Computed values

Crystal & Symmetry & Theory & High-frequency dielectric constant ε$_∞$ (r2SCAN) & experimental value \\
\hline
KZn4Sb3O12 & R3 & r2SCAN meta-GGA & 3.75 & - \\
rock-salt CaO & - & r2SCAN meta-GGA & 3.52 & electronic permittivity = 3.33 (rocksalt) \\
PbTi$_2$O$_6$ & #60 & r2SCAN meta-GGA & 6.49 & - \\
CdGa$_4$As$_4$S & #160 & r2SCAN meta-GGA & 10.35 & - \\
PrInO3 & Pnma & r2SCAN meta-GGA & 4.43 & - \\
In$_2$TeO$_6$ & #150 & r2SCAN meta-GGA & 4.01 & - \\
ordered Mg$_{0.75}$Hg$_{0.25}$Se & #215 & r2SCAN meta-GGA & 5.33 & - \\
cubic antiperovskite Mg$_3$SbN & - & r2SCAN meta-GGA & 10.41 & - \\